DFT results

cubic In4AsP3 (P-43m), Ta in an interstitial position, ordered alloy, chemical potentials referenced to the elemental phases by HSE06 (remark: a lower state may be missing; an unsure finite-size correction; a hybrid suits this metal reservoir poorly; not checked against measurements) => formation energy in the +5 charge state with the Fermi level at the valence band maximum 0.95 eV
first transition state in the aqueous cleavage of the Si-O bond of SiH(OSiH3)2-OSiH3 (a cluster model of hydrogen silsesquioxane) by OH⁻, 3 further explicit waters, etchant at 1 mol/L, associative path; at this point: Si-O forms and H transfer by ωB97M-V/SMD//B3LYP-D4 => Si-O Wiberg bond order (bond to the leaving group) 0.71, IAO atomic charge at the Si centre 1.67 e, net atomic charge of the leaving O from IAO population analysis -1.02 e, Wiberg bond index of the forming Si–O bond 0.06
a single Cu adatom on Cu(111) with W in a quarter of its top layer by GGA-PBEsol (remark: not checked against measurements; the added element's arrangement is assumed) => surface migration energy by the hopping mechanism, easiest direction 0.091 eV, energy barrier for the exchange mechanism with a surface atom 0.461 eV
a rearranged form of fluorinated β-Ga2O3(010), with terminal F and bridging F, after adsorbing 4.4 HF per nm², 1.37 nm² cell by r2SCAN+rVV10 (remark: a rebuilt layer, which a real surface needn't reach) => shift of the vacuum level from the unmodified surface, relative to the potential deep in the slab -1.31 eV
hexagonal gallium mononitride, Hf dopant on a Ga site, charge +1, atom: Ga with 4 N at 1.94 to 1.97 Å, 3.3 Å from the defect by HSE06 ΔSCF on r2SCAN geometries (remark: such values missed their lab check, which had only other elements) => ΔE_B(Ga 2p) relative to the perfect crystal 0.48 eV
surface reaction CH2NHC_ads → CHNHC_ads + H_ads on single-crystal Ru(10-11) by harmonic transition-state theory on r2SCAN+rVV10//rev-vdW-DF2 (remark: the same calculation in rev-vdW-DF2 missed its lab check on barriers) => log10 k_fwd (s⁻¹) at 200 °C 10.7, log10 k_fwd (s⁻¹) at 300 °C 11.1, log10 k_fwd (s⁻¹) at 400 °C 11.4, base-10 logarithm of the per-site reverse rate constant in s⁻¹ at 300 °C and unit coverages 6.7
amorphous WO3 with 4.1 OH per nm² (a model of tungsten's native oxide), reaction O-[C3H9Si]* + MoO2Cl2 → O-MoOCl2(O[C3H9Si])* at a full inhibitor layer of (dimethylamino)trimethylsilane (bound by SiMe3(NMe2) + H* → SiC3H9* + C2H7N; 2.7 per nm²), less one molecule per cell,, 1.46 nm² cell, gas at 10 Pa by transition-state theory on rev-vdW-DF2//r2SCAN+rVV10 (remark: not checked against measurements; one patch of a glass that a learned potential made; the product can fall back, so it assumes a further step that takes 1 s; with estimated vibrations) => common logarithm of the net per-site reaction rate in s⁻¹ at 250 °C, competition from other reactions ignored -10.9, common logarithm of the net per-site reaction rate in s⁻¹ at 400 °C, competition from other reactions ignored -10.9, common logarithm of the net per-site reaction rate in s⁻¹ at 550 °C, competition from other reactions ignored -11.7
gaseous Ru(acac)(cod), name: (acetylacetonato)(1,5-cyclooctadiene)ruthenium by binary-encounter-Bethe (BEB) theory on Hartree-Fock orbitals with an ωB97M-V threshold (remark: not checked against measurements; Hartree-Fock's electronic state may differ from DFT's) => electron-impact total ionization cross section (TICS) at 8 eV 0.153 Å², electron-impact total ionization cross section (TICS) at 10 eV 0.666 Å², electron-impact total ionization cross section (TICS) at 12 eV 2.21 Å², electron-impact total ionization cross section (TICS) at 15 eV 5.58 Å², electron-impact total ionization cross section (TICS) at 20 eV 13.3 Å², electron-impact total ionization cross section (TICS) at 30 eV 25.4 Å²
aqueous [ScCl2(H2O)5]⁺ ion, pentagonal bipyramid, 2S+1 = 1 by ωB97M-V/SMD//B3LYP-D4 with no outer waters => ε_HOMO -10.056 eV, lowest virtual orbital energy ε_L (possibly a diffuse state) 0.365 eV, implicit-solvent free energy of solvation -440.5 kJ mol⁻¹, electric dipole moment with respect to the center of mass 20.58 D
interstitial fluorine in amorphous InGaZnO4, fluoride-type F with nearest neighbors Zn and Ga at 1.96 and 2.00 Å, defect in the -1 state by r²SCAN (remark: a learned potential made the glass) => highest harmonic LVM wavenumber of the defect in a rigid host 410 cm⁻¹, QTAIM charge of that F atom -0.80 e
4H-SiC(0001) with a single hydrogen atom chemisorbed on each first-layer Si atom, etch step (*C)3SiH + I(g) → (*C)3Si• + HI(g) (I• taking H), supercell cross-section 0.98 nm² by HSE06-D3(BJ)//r2SCAN+rVV10 with a CCSD(T) cluster correction (remark: not checked against measurements; on the hexagonally stacked one of this polytype's two terraces; without the halogen atom's spin-orbit coupling) => pre-reaction adsorption energy (negative = favorable) -0.24 eV, net energy change from isolated reactants to isolated products 0.74 eV
amorphous indium-gallium oxide (2:1 In:Ga), O atom (bonded to 3 In; 2.98 Å from the defect) at an O vacancy holding one H (charge -1; as H on metal; the missing O was bonded to 2 In and 1 Ga; nearest metals In at 1.8 Å, In at 2.2 Å, Ga at 2.9 Å, Ga at 3.2 Å and Ga at 3.2 Å) by r²SCAN (remark: not checked against measurements; a learned potential made the glass; it may ionize in a larger cell; metals trap two of the electrons, and in HSE06 such forms are almost never as stable as charge +1; without the cell's charged background, about 0.2 eV higher per unit of positive charge; with the core hole its sign may differ) => O 1s binding energy shift in the initial-state approximation, relative to the O mean in the pristine film -0.46 eV, ΔE_B(O 1s, initial state) with respect to the same site in the defect-free cell 0.14 eV